Computed values

According to B3LYP-D4/C-PCM with no outer waters, [Ru(C₂H₇NO)(OH)(H₂O)₄]⁺(aq) (octahedral, singlet, ligand bound by 1 amine N, protonated at alcohol O; ligand, in any protonation state: ethanolamine) has a max. harmonic vib. freq. of 3819 cm⁻¹.
According to r2SCAN on r2SCAN+rVV10 geometries, a surface Cu atom (bonded to O; 2.8 Å below the adsorbate-free surface's top heavy atom) beside reacted Si2Cl6 (split into Cl4Si2 (on Cu and O) and 2 × Cl (on Cu)) on bare Cu2O(111) (coverage 0.81 per nm²) (remark: another termination may be more stable; the surface is metastable, as it has a lower form; other products may be lower; less sure, as electrons probably drifted into a level that the hole pulls down) has a net Bader charge of the core-ionized copper atom, core-hole charge included of 0.77 e.
At the PBEsol on rescaled r2SCAN geometries level, one B atom captured by the Ta monovacancy in hexagonal TaN (tantalum(III) nitride) (P6̄2m) (energetically preferred site on the Ta sublattice) (remark: not checked against measurements; includes the vacancy's move to another kind of site) shows a log10 of the vacancy concentration per host atom required to trap 50% of the B at 100 °C of -36.2, a log10 of the vacancy concentration per host atom required to trap 50% of the B at 400 °C of -20.2 and a log10 of the vacancy concentration per host atom required to trap 50% of the B at 800 °C of -12.7.
At the RPBE on r2SCAN geometries level, Mn on Al's site in Mo3Al (Pm-3n) (remark: not checked against measurements) shows a dissolution energy of Mn with elemental bulk Mn and Al as reference states of 1.26 eV.
At the HSE06 on r2SCAN geometries level, an O atom (bonded to 2 Ga and 1 Zn; 3.36 Å from the defect) at an O vacancy holding one H (charge -1; as H on metal; the missing O was bonded to 3 Ga; nearest metals Ga at 1.6 Å, Ga at 2.1 Å, Ga at 2.2 Å, Zn at 3.2 Å and Ga at 3.6 Å) in amorphous GaZnO_x (Ga/Zn = 5/1) (remark: such values missed their lab check; a learned potential made the glass; metals trap two of the electrons; the sign means little, as η is near 1) shows a ¹⁷O NMR quadrupolar coupling parameter C_Q of 5.15 MHz.
According to r2SCAN+rVV10, the band of the twist of CH2 bonded to two C (one mode per cell) at the reacting site after the step O-H* + O-Si(nPr)Cl2* → (O)2Si(nPr)Cl* + HCl (earlier: Si(nPr)Cl3 binds at O-H and loses Cl as HCl) on amorphous SiO₂ with 4.1 OH/nm² (slab model with a cell area of 1.5 nm²) (remark: not checked against measurements; one small patch, and a learned potential made the glass; the product may have lower forms) has an infrared intensity per cell for polarization perpendicular to the surface of 0.0 km/mol.
At the HSE06-D3(BJ)//r2SCAN+rVV10 level, the etch step *PH2 + *PH → *P + PH3(g) (PH3 forming from PH2 and a neighbouring PH; once the site has reacted with 3 HF) on unpassivated GaP(110) surface (lateral cell size: 1.25 nm²) (remark: not checked against measurements; the initial surface may have a lower form; the product's form varies between like surfaces) shows an E(TS) − E(adsorbed products) of 0.36 eV.
According to DD-r2SCAN, Cd on Ga's site in β-Ga2O3 (C2/m) (in its lowest form at each charge) (remark: not checked against measurements) has a (0/−) defect level above the top of the valence band of 1.61 eV, a pressure coefficient of ε(0/-1) − EV of 4 meV/GPa and a pressure coefficient of the (0/-1) transition level relative to the conduction band, as depth below the CBM of 41 meV/GPa.
At the HSE06 level, P on Al's site in wurtzite AlN (P63mc) (net spin 1 μB at charge -1 and 0 μB at charge -2) (remark: one charge is never the lowest (negative U); such barriers missed their lab check, and real ones can be far lower) shows a height of the crossing point above the initial-state minimum in the configuration coordinate diagram, electron capture at q = -1 of 0.00 eV and a ΔEb for e⁻ capture (Marcus), initial charge state -1 of 0.01 eV.
At the PBEsol level, the isolated Sn adatom on Cu(111) at an A step (square microfacet) (remark: the same calculation in r2SCAN+rVV10 missed its lab check on metal adatoms) shows an E_ads at the step foot (vs. free atom, negative = bound) of -4.632 eV.
At the HSE06 level, H at an interstitial site in amorphous In-Hf oxide (In:Hf = 5:1 at. ratio) (EF = E_CBM, μ = ½E(H₂)) (remark: a learned potential made the glass; not checked against measurements) shows a std. dev. of formation energy over sites, q = +1 of 0.18 eV and a site-to-site standard deviation of the defect formation energy (q = -1, hydride only for q = -1) of 0.31 eV.
According to r2SCAN, an ordered alloy formed by replacing 1 out of every 8 Ti atoms with Ta in TiN (titanium(III) nitride) (Fm3̄m) (neutral Ti7TaN8 cell of symmetry Fm-3m, in tension along [100], other stresses relaxed) has a lateral strain in the [010] direction at 1% elongation of -0.2 %, a lateral strain in the [010] direction at 2.5% elongation of -0.4 %, a lateral strain in the [010] direction at 5% elongation of -0.8 %, a lateral strain in the [010] direction at 7.5% elongation of -1.1 %, a lateral strain in the [010] direction at 10% elongation of -1.5 % and a lateral strain in the [010] direction at 12.5% elongation of -1.8 %.
At the r2SCAN level, an O atom (bonded to 4 Zn; 2.75 Å from the defect) at interstitial H (charge -1; as H on metal; nearest metals Zn at 1.6 Å, Zn at 1.7 Å, Ga at 3.3 Å, Zn at 3.4 Å and Zn at 3.5 Å) in amorphous GaZnO_x (Ga/Zn = 1/5) (remark: not checked against measurements; a learned potential made the glass; usually not the lowest form at this charge; includes a lasting rearrangement of the glass; without the cell's charged background, about 0.2 eV higher per unit of positive charge; with the core hole its sign may differ) shows an initial-state O 1s core-level shift (CLS) from the mean O binding energy in the defect-free film of 0.17 eV and an initial-state ΔBE(O 1s) vs. the same atom without the defect of 0.14 eV.
According to r2SCAN on PBEsol geometries, amorphous Ti₅₄W₃₆N₁₀ (a-Ti₅₄W₃₆N₁₀) (generated by melt quenching) (remark: a learned potential made the glass) has an electronic DOS N(εF) per atom of 0.86 states/(eV atom).
According to r2SCAN, a Zn atom (bonded to 4 O; 3.95 Å from the defect) at interstitial H (charge -1; as H on metal; nearest metals In at 1.9 Å, In at 2.0 Å, Zn at 2.3 Å, Zn at 2.8 Å and In at 3.2 Å) in amorphous InGaZnO_x (In/Ga/Zn molar ratio 3/1/2) (remark: not checked against measurements; a learned potential made the glass; usually not the lowest form at this charge; without the cell's charged background, about 0.2 eV higher per unit of positive charge; with the core hole its sign may differ) has an initial-state Zn 1s core-level shift (CLS) from the mean Zn binding energy in the defect-free film of -0.28 eV and an initial-state ΔBE(Zn 1s) vs. the same atom without the defect of -0.01 eV.
At the DD-PBE0 on HSE06 geometries level, a fluorine–phosphorus defect pair (F(O)–P(Si)) in zircon-type hafnium(IV) silicate (q = +1, S = 1/2, approximate Cs symmetry) (remark: this charge is never the stable one) shows a net unpaired spin on all fluorine atoms combined of 0.00 electrons, a net unpaired spin on all hafnium atoms combined of 0.02 electrons, a net unpaired spin on all oxygen atoms combined of 0.45 electrons, a net unpaired spin on all phosphorus atoms combined of 0.50 electrons and a net unpaired spin on all silicon atoms combined of 0.02 electrons.
At the r2SCAN level, wurtzite AlN with Ti on 2.08% of the cation sites and C on 2.08% of the anion sites (stress-free, one quasi-random Al47TiCN47 cell, uniform polarization reversal through the layered hexagonal structure) (remark: not checked against measurements) shows a ferroelectric switching barrier of 223.4 meV per formula unit, a ΔE(reversed − initial), same dopant site occupancy of 8.1 meV per formula unit and a spontaneous polarization Ps (half the switched charge along c) of 133.8 μC/cm².
According to r2SCAN, a three-N-backbonded Ga dangling bond plus NH₂ near the interface between Si₃N₄ and the polar faces of GaN (0.6 Å deep in GaN, interface 1, Ga-face (0001) GaN/Si₃N₄) (remark: one site in one model; the defect moves or rebonds away from this site; the site was built around H, so may be tight; a lower structure may be missing; the passivant also bonds to other atoms; its depth differs with its charge; not checked against measurements) has a NH₂ removal energy to a free NH₂ radical with EF at the GaN conduction-band minimum of 3.86 eV.
At the BEEF-vdW on rev-vdW-DF2 geometries level, an ordered monolayer of the sulfonic acid C10H5F17O3S (R-SO3H → RSO3* + H*, R = 1H,1H,2H,2H-perfluorodecyl, H* on a surface anion) on bare monoclinic HfO2(001) (2.53 molecules per nm², 2 per cell) (remark: not checked against measurements; the surface may rebuild to a lower form; includes a rearrangement of the surface) shows a per-molecule reaction energy ΔEr (from the uncoated surface and gaseous reactant, ΔEr < 0 favorable) of -3.28 eV.
According to TASK on r2SCAN geometries, hexagonal wurtzite CdSe (P6₃mc) containing 2.4×10²⁰ Br per cm³ on Se sites, 1.39% of them (neutral dopants in a periodic supercell, lattice constants fixed at the undoped r2SCAN+rVV10 values, without SOC) (remark: not checked against measurements) has a free electrons per dopant of 1.
At the r2SCAN level, trigonal Al₃Pd₂ (P3̄m1) (D5₁₃, tension along [21̄1̄0] with the transverse and shear stresses relaxed to zero) (remark: past the first instability in r2SCAN) shows a bond distance r_Pd–Al (bond with the largest elongation, ε_tensile = 15%) of 2.809 Å, a bond distance r_Pd–Al (bond with the largest elongation, ε_tensile = 17.5%) of 2.853 Å, a bond distance r_Pd–Al (bond with the largest elongation, ε_tensile = 20%) of 2.897 Å, a bond distance r_Pd–Al (bond with the largest elongation, ε_tensile = 22.5%) of 2.942 Å, a bond distance r_Pd–Al (bond with the largest elongation, ε_tensile = 25%) of 2.988 Å and a bond distance r_Pd–Al (bond with the largest elongation, ε_tensile = 27.5%) of 3.033 Å.
According to r2SCAN molecular dynamics, one impact of a neutral 25 eV Ar atom on bare (100) face of Al (incidence ⊥ surface, two top-layer Al atoms 1.06 and 1.96 Å off the incident axis, slab T = 0 K, depth from the top host atom (+ below, − above)) (remark: one trajectory, not a mean) has a rise in potential energy 1.2 fs into the simulation of -0.02 eV, a rise in potential energy 7.1 fs into the simulation of 0.09 eV, a rise in potential energy 13 fs into the simulation of 0.72 eV, a rise in potential energy 19.1 fs into the simulation of 2.74 eV, a rise in potential energy 25.8 fs into the simulation of 8.01 eV and a rise in potential energy 27.3 fs into the simulation of 8.89 eV.
At the detailed balance with unit sticking on rev-vdW-DF2 level, chd adsorbed on Si/Ti-terminated Ti5Si3(0001) (chd: 1,3-cyclohexadiene) (remark: this method missed its lab check on binding energies; the program warned about an electronic state) shows a log10(k_des/s⁻¹) at 200 °C of -8.3, a log10(k_des/s⁻¹) at 300 °C of -3.6 and a log10(k_des/s⁻¹) at 400 °C of -0.3.
According to PBEsol, diffusion of the interstitial H along the (103)[010] symmetric tilt grain boundary in C11b MoSi2 (remark: not checked against measurements) has an energy of the defect at the boundary minus that of the same defect in bulk MoSi₂ of 0.04 eV.
At the r2SCAN+rVV10 level, the reaction Ga(acnac)3* → Ga vacancy + Ga(acnac)3(g) (acnac = 4-iminopent-2-en-2-olate) at a top Ga atom (originally bonded to 5 F) on 5-coordinated surface site of GaF₃ (011̄2) (in-plane supercell area: 2.01 nm2) (remark: not checked against measurements; a state may be metastable) shows a desorption energy of the volatile etch product of 4.47 eV.
According to collision-limit rate theory on PW6B95-D3(BJ)//ωB97X-D3(BJ), the gas-phase proton-transfer reaction HfHCl₃ + H₂ → HfH₂Cl₂ + HCl (remark: the same calculation in ωB97M-V missed its lab check on rates; no saddle was found, and the real rate may be far lower) has an upper-bound log₁₀[k∞(100 °C)/(cm³ molec⁻¹ s⁻¹)] of -36.2, an upper-bound log₁₀[k∞(200 °C)/(cm³ molec⁻¹ s⁻¹)] of -30.1, an upper-bound log₁₀[k∞(300 °C)/(cm³ molec⁻¹ s⁻¹)] of -26.2 and an upper-bound log₁₀[k∞(400 °C)/(cm³ molec⁻¹ s⁻¹)] of -23.4.
At the HSE06 on r2SCAN geometries level, the recoil ejection of N from the surface of GaN(0001), with OH on three in four of the top Ga atoms and H2O on the rest (kick along the outward normal to the N atom, which has 4 N-Ga bonds to the surface and lies 2.95 Å below the highest atom, 1.05 nm² cell at 0 K) (remark: not checked against measurements) shows an energy cost of removing a neutral nitrogen atom with all atomic positions fixed of 9.08 eV.
At the HSE06 level, the V_O + 2H defect close to the interface of SiO₂ on the polar faces of GaN (SiO₂/GaN interface #2 (N-polar, (0001̄)), 1.4 Å on the amorphous SiO₂ side) (remark: one site in one model) shows a net spin magnetic moment in charge state +1 of 1 Bohr magnetons and a Hirshfeld spin moment of the Ga atom carrying the most spin, charge state +1 of 0.55 Bohr magnetons.
At the r2SCAN+rVV10//rev-vdW-DF2 level, solid Sc(C12H19N2)(C5H5)2 (C12H19N2 has SMILES CC(C)N=C([N-]C(C)C)C1=CC=CC1) (molecular crystal, space group P21/c, 4 formula units per primitive cell, hypothetical packing copied from the Y analogue) (remark: the same calculation in rev-vdW-DF2 missed its lab check on differences between like compounds) shows a static sublimation energy without vibrational contributions of 139.9 kJ/mol and a ΔH_subl at 298 K (est., static energy less 2RT) of 134.9 kJ/mol.
At the r2SCAN level, diffusion of the Si self-interstitial along the coincidence interface of B20 CoSi(001) with bcc Ta(110) (matched at 6:15 surface cells, rotated by 1°, Ta strained by 2.7% and -3.2%) (remark: this method missed its lab check; an idealized interface; the host has moments that may be an artifact; not relaxed in its magnetic state; the defect's lowest form includes an antisite, and might come apart; r2SCAN probably overstates its magnetism; the interface was relaxed in a higher electronic state) shows a minimum migration barrier over directions, relative to the bulk value of 0.90 eV and a migration barrier in the easiest direction minus the bulk's, plus the segregation energy of -3.71 eV.
According to ωB97X-D3(BJ), the transition state for gas-phase addition of SiH₂Cl₂ to VOCl₃ to form V(SiH₂ClO)Cl₄ (singlet-state reaction) has an absolute frequency of the imaginary mode of 170 cm⁻¹ and a net Hirshfeld charge on the first reactant moiety of 0.04 e.
According to r2SCAN ΔSCF on r2SCAN+rVV10 geometries, an N atom (in C8H25HfN4; bonded to 2 C and Hf; one of 3 alike) of reacted Hf(NMe2)4 (turned into C8H25HfN4 (with H from the slab, on O)) on Si₀.₅Ge₀.₅(100) with OH and H coadsorbed at the Si and Ge sites, respectively, of every dimer, on alternate sides of the row (θ = 0.82 nm⁻²) (remark: its lab check passed, but had no case like this; one random arrangement of the alloy; other products may be lower) has a N 1s binding energy (referenced to the vacuum level of the adsorbate-free surface, calibrated to one measured line) of 402.10 eV.